First-principles data

Q: What does r²SCAN + T-matrix and Boltzmann transport give for Pt on C's site in 4H-SiC (P63mc) (4H polytype, quasi-cubic (k) C site, neutral, 1e20 defects/cm³, averaged over directions) (remark: this method missed its lab check)?
A: The 300 K lattice thermal conductivity with phonon MFPs boundary-limited to 20 nm is 23.4 W m⁻¹ K⁻¹, the 300 K lattice thermal conductivity with phonon MFPs boundary-limited to 100 nm is 46.1 W m⁻¹ K⁻¹ and the 300 K lattice thermal conductivity with phonon MFPs boundary-limited to 1000 nm is 67.0 W m⁻¹ K⁻¹.

Q: What does r²SCAN+rVV10 give for MoOF4 adsorbed on disordered RuO2 layer on Ru(0001), with 3.8 OH per nm² (a model of ruthenium's native oxide) (1.57 nm² cell) (remark: a structure isn't fully relaxed; one patch of a glass that a learned potential made; the reference surface relaxed to a lower form)?
A: The dipole moment change per cell upon adsorption (positive end outward = positive) is -0.38 e Å, the change in work function upon adsorption is 0.44 eV, the zero-point energy (ZPE) contribution to the adsorption energy is 0.01 eV and the adsorption entropy ΔS_ads at 250 °C and 1 bar, harmonic approximation is -187 J/(mol K).

Task: estimate the r²SCAN with HSE06 band edges result for W incorporated on the Si sublattice in GeSi3 (P-4m2) (ordered alloy, 1c site with 4 Si nearest neighbors at an average distance of 2.36 Å) (remark: a charge may not be stable; this method missed its lab check).
Answer: max. stable charge state q 0.00 e and lowest stable charge state -1 e

Q: What does RPBE-D3//r²SCAN+rVV10 give for the CO/α-MoO3(010) adsorption system, bare surface (coverage 0.77 per nm², reacted: CO2 (with O from the surface, unbound)) (remark: other products may be lower)?
A: The reactive adsorption energy relative to the gas-phase molecule (negative = exothermic) is -0.12 eV.